First-principles data

* clean (110) surface of molybdenum, Mo(CO)6 adsorbed on a full inhibitor layer of HCOOH (bound by HCOOH → CHO2* + ½ H2; 7.2 per nm²), less one molecule per cell,, 1.54 nm² cell: r²SCAN+rVV10 shortest distance from the molecule's O to the surface's Mo 2.21 Å, height of the precursor's Mo above the undisturbed layer's top heavy atom 2.7 Å, net Bader charge of the adsorbed molecule -0.18 e